Relaxed structures from a DFT study of Mg on B's site next to O on N's site in BN (P63/mmc); at the measured lattice

They can include metastable forms, forms that only their symmetry keeps from distorting, and reference structures, such as a clean host or a free molecule. Many lattices were held, and may come from another functional. Learned potentials proposed many of the starting structures, and made any amorphous part.

A supercell with the defect (83 B, 1 Mg, 83 N and 1 O atoms, charge -1, net moment 1 μB), relaxed in HSE06:
168
Lattice="-8.764 6.5056 -6.661 -8.764 6.5056 6.661 8.764 6.5056 -6.661" pbc="T T T"
Mg -1.067 12.234 -10.58
B -0.003 11.596 -8.534
B -6.277 9.44 -8.335
B -3.77 9.441 -8.3
B -1.259 9.433 -8.263
B 1.228 9.432 -8.284
B 3.734 9.438 -8.314
N -0.016 10.137 -8.28
N -5.026 10.162 -8.307
N -2.522 10.161 -8.261
N 2.487 10.159 -8.315
B -5.031 11.608 -8.282
N -6.282 12.331 -8.313
N -1.295 12.344 -8.305
B -6.281 13.777 -8.319
N -5.033 14.502 -8.29
B -5.029 15.946 -8.32
N -6.28 16.669 -8.346
B -2.537 11.61 -8.233
N -3.787 12.334 -8.219
B -3.782 13.78 -8.244
B -1.28 13.786 -8.228
N -2.533 14.506 -8.215
O -8.602 18.043 -5.344
B -7.451 5.82 -5.19
B -8.712 16.65 -5.193
N -6.214 5.103 -5.113
N -7.513 7.263 -5.091
N -8.741 9.503 -5.098
B -10.012 10.198 -5.055
B -7.499 10.194 -5.057
B -10.004 14.535 -5.063
N -7.473 15.936 -5.116
N -9.994 15.983 -5.1
B -6.227 16.667 -5.085
N -3.736 5.109 -5.003
N -1.248 5.11 -4.989
N 1.239 5.111 -5.012
N 3.718 5.109 -5.037
B -4.978 5.836 -5.042
B -2.491 5.835 -4.992
B 0 5.836 -4.998
B 2.492 5.836 -5.016
N -4.998 7.278 -5.031
N -2.497 7.28 -4.994
N 0.002 7.281 -4.994
N 2.504 7.284 -4.989
B -6.262 7.993 -5.049
B -3.749 8.002 -5.002
B -1.245 8.003 -4.992
B 1.259 8.004 -4.993
B 3.774 8.001 -4.964
B -8.783 8.052 -5.005
N -6.253 9.446 -5.027
N -3.749 9.445 -4.989
N -1.248 9.447 -4.987
N 1.254 9.449 -4.989
N 3.759 9.458 -4.991
B -5.003 10.164 -4.997
B -2.497 10.168 -4.983
B 0.005 10.17 -4.996
B 2.509 10.17 -4.996
N -10.009 11.646 -5.041
N -7.496 11.639 -5.028
N -4.997 11.612 -4.984
N -2.497 11.612 -4.978
N 0.002 11.614 -4.987
B -6.244 12.342 -4.999
B -3.747 12.333 -4.976
B -1.246 12.335 -4.984
B -8.755 12.356 -5.036
N -8.751 13.801 -5.045
N -6.239 13.784 -5.001
N -3.744 13.779 -4.973
N -1.248 13.78 -4.98
B -7.49 14.498 -5.047
B -4.989 14.503 -4.993
B -2.495 14.503 -4.976
N -4.984 15.948 -5.016
B 4.997 5.811 -4.917
N 5.014 7.287 -4.902
B 6.285 8.039 -4.906
N 6.149 5.034 -4.809
N -9.993 7.433 -4.78
B -2.522 2.931 -1.657
B -0.018 2.932 -1.672
N -3.772 3.654 -1.661
N -1.269 3.655 -1.675
N 1.235 3.656 -1.679
B -3.771 5.1 -1.658
B -1.269 5.1 -1.679
B 1.233 5.101 -1.675
N -2.518 5.824 -1.676
N -0.018 5.825 -1.685
B -2.52 7.27 -1.677
B -0.019 7.27 -1.686
N -3.769 7.993 -1.669
N -1.268 7.993 -1.686
N 1.232 7.994 -1.682
B -3.77 9.439 -1.661
B -1.271 9.44 -1.679
B 1.233 9.44 -1.689
N -5.022 10.16 -1.659
N -2.52 10.162 -1.67
N -0.018 10.163 -1.684
B -15.043 11.61 -1.693
B -12.539 11.608 -1.672
B -10.033 11.602 -1.652
B -7.528 11.601 -1.652
B -5.022 11.605 -1.65
B -2.52 11.609 -1.653
B -0.021 11.61 -1.679
N -13.791 12.332 -1.689
N -11.286 12.327 -1.662
N -8.781 12.323 -1.652
N -6.276 12.324 -1.654
N -3.772 12.329 -1.651
N -1.269 12.33 -1.675
B -13.789 13.778 -1.684
B -11.284 13.773 -1.65
B -1.27 13.774 -1.655
N -15.041 14.5 -1.686
N -12.537 14.498 -1.662
N -2.521 14.498 -1.654
B -6.277 5.107 -1.628
N -7.509 5.832 -1.623
N -5.016 5.825 -1.639
B -7.52 7.261 -1.6
B -5.021 7.269 -1.643
N -8.782 7.99 -1.592
N -6.27 7.995 -1.622
B -11.29 9.441 -1.614
B -8.781 9.432 -1.625
B -6.274 9.436 -1.641
N -12.542 10.164 -1.648
N -10.035 10.158 -1.631
N -7.529 10.157 -1.645
B -8.78 13.769 -1.635
B -6.276 13.771 -1.641
B -3.773 13.775 -1.643
N -10.034 14.489 -1.62
N -7.528 14.487 -1.627
N -5.025 14.495 -1.649
N -2.51 2.991 1.627
B -3.756 3.689 1.641
N -3.756 5.136 1.635
B -5.013 5.839 1.64
B -2.499 5.857 1.626
N -5.019 7.276 1.624
N -2.496 7.3 1.613
B -6.267 8.002 1.635
B -3.768 7.998 1.59
N -6.276 9.444 1.628
N -3.786 9.421 1.556
B -7.518 10.171 1.649
B -5.022 10.17 1.603
B -2.55 10.181 1.64
N -6.261 5.111 1.658
B -7.512 5.831 1.656
N -7.516 7.276 1.659
B -8.763 7.999 1.67
N -11.258 9.444 1.682
N -8.767 9.445 1.669
B -12.502 10.169 1.664
B -10.011 10.169 1.675
N -7.53 5.826 4.974
B -7.531 7.273 4.978
N -8.781 7.993 4.987
